DFT results

According to r²SCAN, Li2Al2Se3Te (C2) has a density ρ of 3.616 g cm⁻³, a mean nearest-neighbor separation of 2.466 Å, a lattice constant a of 12.42 Å, a b of 5.949 Å, a c of 6.068 Å and a β angle of the conventional unit cell of 117.7 °.